{"compound": "Zn vacancy with added 2 H near the interface of amorphous Al2O3 on ZnO(11-20)", "system": "at a depth of 2.3 Å in the ZnO from interface 1", "method": "HISS", "remark": "one site in one model; the same calculation in HSE06 missed its lab check", "+2/0 trap level above the ZnO valence band edge [eV]": 1.25}